Calculated properties

Within r2SCAN, monoclinic SrAs3 (space group C2/m, #12) is found to have a formation energy of -0.7 eV per atom.

Within r2SCAN, monoclinic SnPbZn2Te4 (space group P2/m, #10) is found to have a formation energy of -0.3 eV per atom.

A vanadium-for-Cr substitution (site 2 of 2) in rhombohedral AlCr2C (space group R3m, #160) (substitution level 1/14) was studied in vdW-DF2, where its density of states N(E) averaged over approximately EF ± 0.4 eV equals 0.845 states/eV per atom.

La4GaSb (space group C2/c) was studied in PBEsol, where its volume per atom equals 30 A^3/atom.